Calculated properties

crystal & system & theory & remark & elastic stiffness C11 [GPa] & elastic stiffness C22 [GPa] & elastic stiffness C33 [GPa] & elastic stiffness C23 [GPa] & elastic stiffness C13 [GPa] & elastic stiffness C12 [GPa] \\
\hline
polar orthorhombic (Pca21) HfO2 with La on 3.12% of the cation sites, Y on 3.12% of the cation sites and compensating vacancies on 1.56% of the O sites & stress-free, one quasi-random Hf30LaYO63 cell, single domain, axis 1 the long one and 3 along the polarization as counted from fluorite & LDA & not checked against measurements & 404 & 384 & 378 & 129 & 129 & 161 \\
Hf0.5Zr0.5O2 (Pca2₁) doped with Ti at 12.5% of the cation sublattice & (111) film at +2% biaxial strain, one quasi-random Hf14Zr14Ti4O64 cell, single domain, axis 1 the long one and 3 along the polarization as counted from fluorite & r2SCAN & not checked against measurements & 152 & 343 & 332 & 93 & 7 & 49 \\
polar orthorhombic (Pca21) Hf0.75Zr0.25O2 with Si on 3.12% of the cation sites & stress-free, one quasi-random Hf23Zr8SiO64 cell, single domain, axis 1 the long one and 3 along the polarization as counted from fluorite & PBEsol & not checked against measurements & 336 & 378 & 378 & 131 & 104 & 129 \\
Ba-doped polar orthorhombic Hf0.25Zr0.75O2 (Pca2₁) with Ba on 3.12% of cation sites and charge-compensating vacancies on 1.56% of O sites & stress-free, one quasi-random Zr24Hf7BaO63 cell, single domain, axis 1 the long one and 3 along the polarization as counted from fluorite & HSE06 & not checked against measurements & 335 & 370 & 374 & 120 & 95 & 124 \\